NaCl-type CdSe was studied in PBE+D3, where its mean Fermi velocity equals 4.241 10⁵ m/s.